First-principles data

We ran PBEsol + transition-state theory with r2SCAN vibrations on Pt2Si (I4/mmm, No. 139) (0.2 at.% excess Pt) (remark: the same calculation in r2SCAN missed its lab check on diffusion in compounds; a lower path may exist) and found that its Arrhenius activation energy of the basal-plane mass-transport diffusion coefficient of Pt (not the tracer coefficient) at 300 °C is 2.88 eV, its base-10 logarithm of the in-plane (basal) diffusion coefficient of Pt for net transport rather than tracer motion, in cm²/s, at 100 °C is -37.9, its base-10 logarithm of the in-plane (basal) diffusion coefficient of Pt for net transport rather than tracer motion, in cm²/s, at 300 °C is -24.3 and its base-10 logarithm of the in-plane (basal) diffusion coefficient of Pt for net transport rather than tracer motion, in cm²/s, at 400 °C is -20.5.